First-principles data

a-InGaZnO4 (low density, 5.24 g/cc), O atom (bonded to 1 In, 2 Ga and 1 Zn at 1.85 to 2.36 Å), defect-free, melt-quenched sample 3 | r²SCAN with semicore states (remark: such values missed their lab check; a learned potential made the glass) | quadrupole coupling C_Q of ¹⁷O -3.08 MHz